Calculated properties

r2SCAN meta-GGA gives a Si dangling bond (backed by three C) with B in place of the Si near the interface of SiO2 on the polar faces of 4H-SiC (model 3) (4H-SiC(0001) Si-face/SiO2, interface no. 1, 0.7 Å on the semiconductor side) (remark: one site in one model; shallow levels aren't counted) a charge state stable throughout the bandgap of 4H-SiC of 0.00 e.